Simulation summary

| Formula | Space group | Case | Theory | Remark | Result |
|---|---|---|---|---|---|
| Co2Si (dicobalt silicide) | Pnma | Si randomly substituted for Co, 12.0 per 100 lattice sites, i.e. 18% of the Co sublattice, ferromagnetic initialization, static lattice, directionally averaged, two-current model | LDA + Kubo-Greenwood on PBEsol geometries | may be somewhat high, as the method gives the perfect crystal a resistivity too; spin mixing could raise it; the host has few or slow carriers, so it may be off severalfold; any ferromagnetism of this host is weak, and may not be real; a cell changed shape, which a film might not allow | residual electrical resistivity 198 micro-ohm cm; ratio of residual resistivity ρ0 to defect content 17 μΩ cm per % of sites |
| decomposition of surface-bound RuH2(PF3)4 to surface-bound RuH(PF3)4 and H on Al-terminated RuAl(100) bearing an H precoverage of 13.6 per nm² | - | periodic surface cell of 1.61 square nanometres | RPBE//rev-vdW-DF2 | any barrier to entering the layer is left out; only an estimate, as no saddle converged | ETS − E(gas-phase reactant) 0.13 eV |
| gaseous ZrMeF | - | name: fluoro(methyl)zirconium | binary-encounter-Bethe (BEB) theory on G0W0 levels//ωB97X-D3(BJ) | not checked against measurements; a ground state's spin is unsure | maximum total ionisation cross section by electron impact 10.4 Å²; incident electron energy at maximum ionization cross section 70 eV |
| SnS-type Janus monolayer PbSnTe2 having Sn–Te atoms on the top face and Pb–Te atoms on the bottom face | - | relaxed from a polar start | DFT (PBEsol) | not checked against measurements; it has no polar well | armchair-direction cell parameter 4.517 angstrom; lattice constant along the zigzag direction 4.517 angstrom; geometric thickness (between the outermost planes of atomic centers) 3.22 angstrom; cation off-centering along the armchair direction -0.002 angstrom; electrostatic potential offset of the upper vacuum from the lower vacuum -0.267 V |
| Ti(N(CH3)2)2Cl2 adsorbed on Si/Ti-terminated C54-TiSi2(131) (axes a < b < c) | - | - | r2SCAN+rVV10//rev-vdW-DF2 | the same calculation in rev-vdW-DF2 missed its lab check on binding energies | harmonic Gibbs free energy of adsorption at 10 Pa and 200 °C -1.82 eV; harmonic Gibbs free energy of adsorption at 10 Pa and 300 °C -1.46 eV; harmonic Gibbs free energy of adsorption at 10 Pa and 400 °C -1.11 eV |
| O vacancy near the interface of Al2O3/SiO2 on Si(001) | - | 1.4 Å into amorphous SiO2 from interface 4, the lower (001) face of Si against SiO2, site bonded to 2 Si | hybrid DFT (HSE06) | one site in one model; one charge is only metastable; this method missed its lab check | vertical transition level relative to the Si valence band maximum, q = -1 → 0 1.02 eV; E(q = 0, geometry of q = -1) − E(q = 0, relaxed geometry) 0.49 eV; mass-weighted distortion ΔQ (0/-1) 4.5 amu^½ Å |
| short-circuited W(110)/Hf0.5Zr0.5O2(001)/W(110) capacitor with a polar Pca2_1 film | - | 8 cation planes thick, ordered alloy, bcc W strained to fit the film, abrupt single-domain model, polarization counted from cubic fluorite, with 1/6 O added for each outermost cation at its top interface, at the bottom electrode | r2SCAN+rVV10 | this method missed its lab check; includes any change in the interface's bonding | switching-induced shift of the electron injection barrier (P away from minus toward the electrode) -0.44 eV; effective charge-screening length l_eff -0.033 angstrom |
| rhombohedral perovskite lanthanum aluminate | - | Rh replacing Al | DFT (r2SCAN) | this charge state isn't settled | d_min(Rh–O), q = -1 2.02 angstrom; Rh off-site displacement, q = -1 0.00 angstrom |